Computed values

* Ir3Ni in R-3m: MVS net moment 0.3 μB/atom
* KInGe in P-6m2: MACE-MPA-0 (machine-learned potential) volume 33 Å³/atom
* Sr2MgIn3 in Cm: r2SCAN volume 30 Å³/atom
* KSrRhF6 in P312, +1.5% biaxial strain in the (11-20) plane: LDA volume 16 Å³/atom
* Sb2S2Se in R-3m, -2.25% biaxial strain in the (0001) plane: optB86b-vdW volume 25 Å³/atom
* YNi2Al3 in P6/mmm, on the lattice of YPd2Al3: BLYP density of states within about 0.2 eV of the Fermi level 0.586 states/eV per atom, largest spin moment on one atom 0.000 μB
* Mg4InGaNb2N8 in Pm: r2SCAN volume 13 Å³/atom
* Ba2BiTaO6 in R-3: r2SCAN lowest optical phonon at the zone centre (negative if imaginary) 25.07 cm⁻¹, mean electronic relative permittivity 5.135, long-wavelength refractive index (mean over directions) 2.266, birefringence (extraordinary less ordinary index) -0.022
* LiAsF6 in Fm-3m: PBEsol energy of formation -2.4 eV/atom
* BeCdZn2Se4 in R3m: r2SCAN density 5.181 g/cm³, mean distance to the nearest neighbour 2.395 Å, lattice constant a 3.985 Å, lattice constant c 39.71 Å, mean distance from the Se site to its 4 nearest neighbours 2.460 Å
* In2AlPSb2 in I-4m2: PBEsol volume 30 Å³/atom
* Pt3RhCu2Al6 in I4mm, +2% biaxial strain in the (001) plane, other dimensions held: N12 density of states within about 0.4 eV of the Fermi level 0.353 states/eV per atom, energy relative to the unstrained cell 9.610 meV/atom, mean in-plane stress, positive in tension 6.197 GPa
* Ga5PAs4 in I-4: HISS mean electron mass 0.09 m_e
* HfZrTaNb5S12 in P1: PET-MAD-S 1.6 (machine-learned potential) energy of formation -1.3 eV/atom
* Sc4Al3GaO12 in P-1: optB88-vdW theoretical smallest direct gap 4.793 eV
* In2B2AsSb3 in Pmm2: r2SCAN density 5.858 g/cm³, mean distance to the nearest neighbour 2.421 Å, lattice constant a 4.007 Å, lattice constant b 4.020 Å, lattice constant c 12.17 Å, mean distance from the B site to its 4 nearest neighbours 2.341 Å